DFT results

At the r²SCAN level, Cu2AgSb (P4/mmm) shows a bulk modulus of 107 GPa.

At the MACE-MPA-0 (machine-learned potential) level, Zr3Sn (P63/mmc) (remark: doubtful: the cell is unstable against strain in DFT) shows a bulk modulus of 114 GPa.

According to MACE-MPA-0 (machine-learned potential), ordered NbV3Si0.5Ge1.5 (C2) has a bulk modulus of 166 GPa.

According to r²SCAN, TiFe2In (P4/mmm) (remark: doubtful) has a bulk modulus of 104 GPa.